- SnPbSi6C4Ge4 (Amm2): MACE-MPA-0 (machine-learned potential) (remark: doubtful: it relaxed to a cell whose proportions differ from the given one's by over 8%) shear modulus (Hill average) 22.56 GPa, Young's modulus (Hill average) 61.79 GPa, highest zone-centre vibration of the computed cell 628.1 cm⁻¹, energy of mixing from SnSi3C2Ge2 and PbSi3C2Ge2 in the Fmm2 structure 4.097 meV/atom, Poisson's ratio (Hill average) 0.369, longitudinal speed of sound in a polycrystal 4.633 km/s
- tetragonal Zn2BeMgO4 (I-42m, #121): BEEF-vdW mean electron effective mass 0.32 m_e
- monoclinic Au2In3Sb3P2 (C2/m, #12): MACE-MPA-0 (machine-learned potential) volume 23.8 Å³/atom
- trigonal AlZr6Te2 (P31m, #157): DFT-HSE06 density of states within about 0.4 eV of the Fermi level 0.586 states/eV per atom
- Ca6Zn5Ga (Cmmm), (010) surface, 15.3 Å film: DFT-r2SCAN calculated band gap 0.00 eV
- monoclinic RuK2F2Cl4 (C2/m, #12), Vac_{Ru} (q = 0), 36-atom simulation cell: N12 net spin moment of the cell 6.001 μB, largest spin moment on one atom 1.781 μB
- L12 TiPt3 (Pm-3m): PBEsol+SOC density of states within about 0.4 eV of the Fermi level 0.742 states/eV per atom
- hexagonal CuCoRu2 (P-6m2, #187), (11-20) surface plane, slab thickness = 6.5 Å: DFT-HSE06 (remark: doubtful) work function 4.22 eV
- monoclinic PdPt2Ge (C2/m, #12): r2SCAN+D3(BJ) volume 15.0 Å³/atom
- monoclinic ZrHf2ScN4 (P2/m, #10), S_{N} (next to 3 Hf, 1 Sc and 2 Zr), 1 of 16 replaced: DFT (LDA) (remark: doubtful: it includes the strain energy of another functional's geometry) substitution energy 3.13 eV
- tetragonal PdRh3 (P4/mmm, #123), Ru_{Rh} (next to 12 Rh), 1 of 24 replaced: DFT-r2SCAN density of states within about 0.4 eV of the Fermi level 1.371 states/eV per atom
- orthorhombic PtCa2Sr (Pnma, #62), Ca_{i} (q = 0), pure-element reservoirs, 32-atom supercell: DFT-r2SCAN formation energy 2.13 eV
- tetragonal AlGaSb2 (I-42d, #122): r2SCAN+D4 (remark: doubtful: it includes the strain energy of another functional's geometry) formation energy -0.22 eV/atom
- monoclinic IrNi2V3 (C2/m, #12): RPA@r2SCAN formation energy -0.32 eV/atom
- tetragonal ZnBaSe2 (P42/m, #84), Ga_{Zn}, 1 of 8 replaced: DFT-r2SCAN net spin moment of the cell 1 μB, largest spin moment on one atom 0.223 μB
- orthorhombic Ga3InRh4Ca2 (C222, #21), Ba_{Ca}, 1 of 6 replaced: DFT-r2SCAN substitution energy 0.62 eV